First-principles data

Calculations on Nb on the Hf site paired with Sn on the Hf site in baddeleyite-type hafnium oxide (charge -2, spin 1/2, about C1 symmetry, nucleus: O with 1 Nb at 2.04 Å and 2 Hf at 2.07 to 2.13 Å, 2.04 Å from the atom with the most spin) with DD-PBE0 on HSE06 geometries yield a ¹⁷O isotropic hyperfine coupling constant of 3.23 MHz, an A_dip(¹⁷O) (A∥ = A_iso + 2A_dip) of -4.03 MHz, a nuclear quadrupole coupling constant of ¹⁷O of 1.77 MHz and a spin density integrated over the atom's Voronoi cell of 0.036 electrons.
Calculations on Co on the Ge site in rutile germanium dioxide (charge 0, spin 1/2, about D2h symmetry, nucleus: O with 3 Ge at 1.87 to 1.94 Å, 4.3 Å from the atom with the most spin, mean of 2 alike) with PBEsol on HSE06 geometries yield a ¹⁷O isotropic hyperfine coupling constant of 0.37 MHz, an A_dip(¹⁷O) (A∥ = A_iso + 2A_dip) of 0.39 MHz, a nuclear quadrupole coupling constant of ¹⁷O of 8.00 MHz and a spin density integrated over the atom's Voronoi cell of -0.001 electrons.
Calculations on Os on the Zr site in monoclinic zirconia (charge +2, spin 1, about C1 symmetry, nucleus: O with 1 Os at 2.02 Å and 3 Zr at 2.24 to 2.39 Å, 2.02 Å from the atom with the most spin) with DD-PBE0 on HSE06 geometries yield a ¹⁷O isotropic hyperfine coupling constant of -4.21 MHz, an A_dip(¹⁷O) (A∥ = A_iso + 2A_dip) of -4.84 MHz, a nuclear quadrupole coupling constant of ¹⁷O of -5.56 MHz and a spin density integrated over the atom's Voronoi cell of 0.090 electrons.
With HSE06, we obtain for Pt on Hf's site in HfZrO4 (Pc) (polar orthorhombic phase, Hf and Zr in alternate (001) planes, charge -1, spin 1/2, about C1 symmetry, nucleus: O with 1 Pt at 2.07 Å, 1 Hf at 2.17 Å and 2 Zr at 2.18 to 2.27 Å, 2.07 Å from the atom with the most spin) a ¹⁷O isotropic hyperfine coupling constant of -11.6 MHz, an A_dip(¹⁷O) (A∥ = A_iso + 2A_dip) of -3.13 MHz, a nuclear quadrupole coupling constant of ¹⁷O of -4.08 MHz, an EFG asymmetry parameter η of 0.19, a spin density integrated over the atom's Voronoi cell of 0.013 electrons and a s-projected spin magnetization within the atom's PAW sphere of 0.001 electrons.